DFT results

crystal  case  theory  remark  Al 2p3/2 XPS shift due to initial-state effects, measured from the substrate's own peak [eV]
bare NiAl(110) surface  surface Al atom (bonded to 6 Ni and 2 Al, and to Cl of the adsorbate; 0.2 Å above the adsorbate-free surface's top heavy atom; one of 4 alike) beside intact adsorbed WCl5, surface coverage 1.08 nm⁻²  r2SCAN ΔSCF on r2SCAN+rVV10 geometries  its lab check passed, but had no case like this  0.54